| Formula | Space group | Case | Method | Remark | Result | experiment |
|---|---|---|---|---|---|---|
| L12 TiPt₃ | - | - | PET-OMat-S (machine-learned potential) | - | lowest ω_opt(Γ) (< 0 if imaginary) 101.0 cm^-1 | - |
| rutile MgF₂ | P4₂/mnm, no. 136 | biaxial ε∥ = +1.5%, (001) plane | PBE | - | lowest ω_opt(Γ) (< 0 if imaginary) 99.79 cm^-1; average high-frequency dielectric constant 1.965 | unstrained MgF2 (rutile, P42/mnm): electronic permittivity = 1.9 |
| InAgSn₂O₆ | I4̄2m, no. 121 | - | SevenNet-0 (machine-learned potential) | - | lowest ω_opt(Γ) (< 0 if imaginary) -201.8 cm^-1 | - |
| NaTl-type LiIn | - | - | r2SCAN | doubtful | lowest ω_opt(Γ) (< 0 if imaginary) 134.0 cm^-1 | - |
| alpha-MoTe₂ | - | +2% biaxial (0001) strain at constant perpendicular cell length | LDA | - | lowest ω_opt(Γ) (< 0 if imaginary) 23.44 cm^-1 | - |
| anatase TiO₂ | - | - | PET-OMat-S (machine-learned potential) | - | lowest ω_opt(Γ) (< 0 if imaginary) 100.6 cm^-1 | - |
| zincblende AlP | F4̄3m, no. 216 | +1.5% strain applied along the [001] axis | PBEsol | - | lowest ω_opt(Γ) (< 0 if imaginary) 431.3 cm^-1; average high-frequency dielectric constant 8.349; orientationally averaged refractive index in the long-wavelength limit 2.889; optical anisotropy Δn (ne − no) 0.019 | unstrained AlP (F-43m): electronic permittivity = 7.54; unstrained AlP (zincblende, F-43m): refractive index = 3 (300 K) |
| trigonal Te | P3121 | +3.6% biaxial strain in the (0001) plane | PBE+D3(BJ) | - | lowest ω_opt(Γ) (< 0 if imaginary) 84.69 cm^-1 | - |
| w-BN | P63mc | - | PBEsol | - | lowest ω_opt(Γ) (< 0 if imaginary) 468.0 cm^-1; average high-frequency dielectric constant 4.644 | BN (cubic): electronic permittivity = 4.5 (polycrystal, 298 K, hot-pressed compact of crystallites, infrared reflectivity oscillator analysis) |
| PbZnSe₂ | - | sheet, in-plane εxx = εyy = +3% | PBE | - | lowest ω_opt(Γ) (< 0 if imaginary) 19.91 cm^-1 | - |
| kieserite (MgH₂SO₅) | - | - | r2SCAN | - | lowest ω_opt(Γ) (< 0 if imaginary) 63.28 cm^-1 | - |
| K2SiF6 | Fm-3m | +1% biaxial strain in the (111) plane | LDA | - | lowest ω_opt(Γ) (< 0 if imaginary) 67.49 cm^-1; average high-frequency dielectric constant 2.012; orientationally averaged refractive index in the long-wavelength limit 1.418; optical anisotropy Δn (ne − no) 0.000 | unstrained K2SiF6 (I1_1 type, Fm-3m): refractive index = 1.3391 (at 589 nm) |
| B1 ScN | - | biaxial ε∥ = -3%, (001) plane | LDA | - | lowest ω_opt(Γ) (< 0 if imaginary) 228.0 cm^-1 | - |
| InGa3As4 | Amm2 | - | LDA | - | lowest ω_opt(Γ) (< 0 if imaginary) 46.39 cm^-1 | - |
| SnSSe | - | sheet, in-plane εxx = εyy = +2.4% | MACE-MPA-0 (machine-learned potential) | - | lowest ω_opt(Γ) (< 0 if imaginary) 133.5 cm^-1 | - |
| PtH₄ | I4₁md, no. 109 | biaxial ε∥ = -1%, (001) plane | PET-OMAD-S (machine-learned potential) | - | lowest ω_opt(Γ) (< 0 if imaginary) 112.2 cm^-1 | - |
| Mg₂ZnO₃ | I4/mmm, no. 139 | [100] axis strained by +1.6%, remaining dimensions unchanged | rigid-ion Morse (force field) | - | lowest ω_opt(Γ) (< 0 if imaginary) 160.5 cm^-1 | - |
| WC-type NbN | P6̄m2, no. 187 | +3% strain applied along the [11̄00] axis | PET-MAD-S 1.6 (machine-learned potential) | - | lowest ω_opt(Γ) (< 0 if imaginary) 486.9 cm^-1 | - |
| rhombohedral KNbO3 | R3m | at 4 GPa | PW91 | - | lowest ω_opt(Γ) (< 0 if imaginary) 186.4 cm^-1 | - |
| Co₂Ni₃Al₅ | Cmmm, no. 65 | - | EAM (force field) | - | lowest ω_opt(Γ) (< 0 if imaginary) -30.95 cm^-1 | - |
| BaSi2 | P6/mmm | - | r²SCAN+D3(BJ) | - | lowest ω_opt(Γ) (< 0 if imaginary) -85.60 cm^-1 | - |
| Tl₂Al₅ | C2/m, no. 12 | - | PET-OMAD-S (machine-learned potential) | - | lowest ω_opt(Γ) (< 0 if imaginary) 17.42 cm^-1 | - |
| rocksalt NdS | - | +2.4% strain applied along the [001] axis | CHGNet 0.3.0 (machine-learned potential) | - | lowest ω_opt(Γ) (< 0 if imaginary) 144.2 cm^-1 | - |
| MgAuBi | P4/nmm, no. 129 | - | PET-OMat-S (machine-learned potential) | - | lowest ω_opt(Γ) (< 0 if imaginary) -38.45 cm^-1 | - |
| Al5PAs4 | Cm | - | GFN1-xTB (tight binding) | - | lowest ω_opt(Γ) (< 0 if imaginary) 58.84 cm^-1 | - |
| TiSnSi₂O₈ | Immm, no. 71 | - | PBEsol | - | lowest ω_opt(Γ) (< 0 if imaginary) 120.8 cm^-1; average high-frequency dielectric constant 4.827; orientationally averaged refractive index in the long-wavelength limit 2.197 | - |
| ordered Mg₀.₅Zn₀.₅ | P6̄m2, no. 187 | biaxial ε∥ = +0.75%, (0001) plane | PET-MAD-S 1.6 (machine-learned potential) | - | lowest ω_opt(Γ) (< 0 if imaginary) 140.6 cm^-1 | - |
| HfGeO₄ | Cmmm, no. 65 | +5.4% [001]/[100] shear strain | MACE-MPA-0+D3(BJ) (machine-learned potential) | - | lowest ω_opt(Γ) (< 0 if imaginary) 119.7 cm^-1 | - |
| ordered Hg₀.₅Zn₀.₅Te | P3m1, no. 156 | +0.5% strain applied along the [0001] axis | PET-OMat-S (machine-learned potential) | - | lowest ω_opt(Γ) (< 0 if imaginary) 27.99 cm^-1 | - |
| RuAl₂ | I4/mmm, no. 139 | pressurized to 4 GPa | PBE | - | lowest ω_opt(Γ) (< 0 if imaginary) 257.3 cm^-1 | - |
| ZrO2 | P42/nmc | +4.5% shear strain between [001] and [100] | PET-OMat-S (machine-learned potential) | - | lowest ω_opt(Γ) (< 0 if imaginary) 94.25 cm^-1 | - |
| Pb3CdTe4 | R-3m | - | GFN1-xTB (tight binding) | - | lowest ω_opt(Γ) (< 0 if imaginary) 54.53 cm^-1 | - |